First-principles data

Calculations on the Al_W substitutional defect at the (114) symmetric [1-10]-tilt grain boundary in C11b WSi2 (W substitutional site, 1.1 Å off the boundary plane, 1 solute/0.82 nm²) with r2SCAN meta-GGA (remark: not checked against measurements) yield an E_seg vs. substitutional solute in bulk WSi2 (E_seg < 0: segregation favored) of -1.48 eV.